When YScCu2O2Se2 in P4mm is calculated with PBEsol, the electron band mass is 1.96 mₑ.